First-principles data

## Ag2MoBr6 in R-3
rVV10 results
remark: without LO-TO splitting
top optical phonon: 200 cm-1

## LaIr3Ni2 in P6/mmm
r2SCAN+rVV10 results
density of states within about 0.4 eV of the Fermi level: 0.852 states/eV per atom

## TeAsCl, neutral Te vacancy in a sheet, 36-atom cell
HSE06 results
calculated widest gap near the Fermi level: 1.778 eV
calculated gap between filled and empty levels: 1.778 eV

## RbPdCuF5 in Imma, neutral Pd vacancy defect, 32-site supercell, all Δμ = 0 relative to the elemental phases
HSE06 results
remark: doubtful: it includes the strain energy of another functional's geometry
defect formation energy: 3.6 eV

## GaSiO3 in P-31m, (10-10) surface, 8.1 Å film
HSE06 results
ionization energy: 8.2 eV

## CoC4N2H4Cl2 in Cmmm, sheet, 2 layers
HISS results
calculated band gap: 3.3 eV

## Mg2CoSn in P63/mmc
PBEsol results
remark: without LO-TO splitting
top optical phonon: 289 cm-1

## ZrTiPd2Cu2In2 in P-4m2, Nb replacing Zr, substituted fraction x = 1/4
MACE-MPA-0 (machine-learned potential) results
substitution energy: 1.3 eV